Calculated properties

* monoclinic HfO2 [P21/c], La on Hf's site next to Zr on Hf's site, net spin 3 μB at charge +2 and 2 μB at charge +1: HSE06 (remark: such values missed their lab check) effective phonon energy ħΩ in charge state +2, along the +2/+1 configuration coordinate 25 meV, energy released on relaxing charge state +1 from the equilibrium geometry of charge state +2 to its own 1.26 eV, Huang-Rhys parameter for charge state +1, from the relaxed geometry of charge state +2 38, effective phonon energy ħΩ in charge state +1, along the +2/+1 configuration coordinate 29 meV, free-to-bound emission linewidth at 0 K (electron capture in charge state +2) 0.53 eV
* corundum (aluminum(III) oxide), Be_Al, spin state with total moment 3 μB for defect charge +2 and 2 μB for defect charge +1: HSE06 (remark: the spin is unsure; such values missed their lab check) effective phonon energy ħΩ in charge state +2, along the +2/+1 configuration coordinate 56 meV, energy released on relaxing charge state +1 from the equilibrium geometry of charge state +2 to its own 1.05 eV, Huang-Rhys parameter for charge state +1, from the relaxed geometry of charge state +2 15, effective phonon energy ħΩ in charge state +1, along the +2/+1 configuration coordinate 59 meV, free-to-bound emission linewidth at 0 K (electron capture in charge state +2) 0.55 eV
* quartz (silicon(IV) oxide) [#154], F_i, net magnetization 0 μB (q = +1), 1 μB (q = 0), metastable geometry for q = 0: r2SCAN (remark: the same atoms are lower as another defect; such values missed their lab check) effective phonon energy ħΩ in charge state +1, along the +1/0 configuration coordinate 58 meV, energy released on relaxing charge state 0 from the equilibrium geometry of charge state +1 to its own 3.95 eV, Huang-Rhys parameter for charge state 0, from the relaxed geometry of charge state +1 92, effective phonon energy ħΩ in charge state 0, along the +1/0 configuration coordinate 40 meV, free-to-bound emission linewidth at 0 K (electron capture in charge state +1) 1.48 eV
* rutile TiO2 [P42/mnm], Ni on Ti's site, net spin 2 μB at charge +2 and 1 μB at charge +1: HSE06 (remark: the same atoms are lower as another defect; the spin is unsure; one charge is never the lowest (negative U); depends on the cell's size; such values missed their lab check) effective phonon energy ħΩ in charge state +2, along the +2/+1 configuration coordinate 27 meV, energy released on relaxing charge state +1 from the equilibrium geometry of charge state +2 to its own 1.07 eV, Huang-Rhys parameter for charge state +1, from the relaxed geometry of charge state +2 32, effective phonon energy ħΩ in charge state +1, along the +2/+1 configuration coordinate 28 meV, free-to-bound emission linewidth at 0 K (electron capture in charge state +2) 0.47 eV
* baddeleyite (zirconium(IV) oxide), Ga_Zr, net magnetization 2 μB (q = +1), 1 μB (q = 0), metastable geometry for q = 0: HISS (remark: the same atoms are lower as another defect; such values missed their lab check) effective phonon energy ħΩ in charge state +1, along the +1/0 configuration coordinate 28 meV, energy released on relaxing charge state 0 from the equilibrium geometry of charge state +1 to its own 1.63 eV, Huang-Rhys parameter for charge state 0, from the relaxed geometry of charge state +1 51, effective phonon energy ħΩ in charge state 0, along the +1/0 configuration coordinate 28 meV, free-to-bound emission linewidth at 0 K (electron capture in charge state +1) 0.51 eV
* tetragonal strontium titanium trioxide, V_Ti, spin state with total moment 1 μB for defect charge -3 and 0 μB for defect charge -4: r2SCAN (remark: one charge is never the lowest (negative U); one charge would lose its carrier to a band; depends on the cell's size; may include a distortion of the host itself; such values missed their lab check) effective phonon energy ħΩ in charge state -3, along the -3/-4 configuration coordinate 29 meV, energy released on relaxing charge state -4 from the equilibrium geometry of charge state -3 to its own 1.47 eV, Huang-Rhys parameter for charge state -4, from the relaxed geometry of charge state -3 38, effective phonon energy ħΩ in charge state -4, along the -3/-4 configuration coordinate 33 meV, free-to-bound emission linewidth at 0 K (electron capture in charge state -3) 0.63 eV
* zinc monoxide, Bi_Zn, spin state with total moment 1 μB for defect charge +2 and 0 μB for defect charge +1: r2SCAN (remark: one charge would lose its carrier to a band; such values missed their lab check) effective phonon energy ħΩ in charge state +2, along the +2/+1 configuration coordinate 32 meV, energy released on relaxing charge state +1 from the equilibrium geometry of charge state +2 to its own 0.55 eV, Huang-Rhys parameter for charge state +1, from the relaxed geometry of charge state +2 13, effective phonon energy ħΩ in charge state +1, along the +2/+1 configuration coordinate 35 meV, free-to-bound emission linewidth at 0 K (electron capture in charge state +2) 0.39 eV
* gallium monophosphide, Cl_P, spin state with total moment 1 μB for defect charge +1 and 0 μB for defect charge 0: r2SCAN (remark: one charge is never the lowest (negative U); one vibration describes it poorly; such values missed their lab check) effective phonon energy ħΩ in charge state +1, along the +1/0 configuration coordinate 13 meV, Huang-Rhys parameter for charge state 0, from the relaxed geometry of charge state +1 22, effective phonon energy ħΩ in charge state 0, along the +1/0 configuration coordinate 18 meV
* hexagonal La2O3 [P-3m1], Fe on La's site, net spin 6 μB at charge +1 and 5 μB at charge 0: HSE06 (remark: such values missed their lab check) effective phonon energy ħΩ in charge state +1, along the +1/0 configuration coordinate 22 meV, energy released on relaxing charge state 0 from the equilibrium geometry of charge state +1 to its own 1.15 eV, Huang-Rhys parameter for charge state 0, from the relaxed geometry of charge state +1 39, effective phonon energy ħΩ in charge state 0, along the +1/0 configuration coordinate 25 meV, free-to-bound emission linewidth at 0 K (electron capture in charge state +1) 0.47 eV
* zinc-blende SiGe, Cu_Si, ordered alloy, total magnetic moment 1 μB for q = 0 and 0 μB for q = -1: HSE06 (remark: the spin is unsure; a lower electronic state was found; such values missed their lab check) effective phonon energy ħΩ in charge state 0, along the 0/-1 configuration coordinate 9 meV, energy released on relaxing charge state -1 from the equilibrium geometry of charge state 0 to its own 0.22 eV, Huang-Rhys parameter for charge state -1, from the relaxed geometry of charge state 0 17, effective phonon energy ħΩ in charge state -1, along the 0/-1 configuration coordinate 12 meV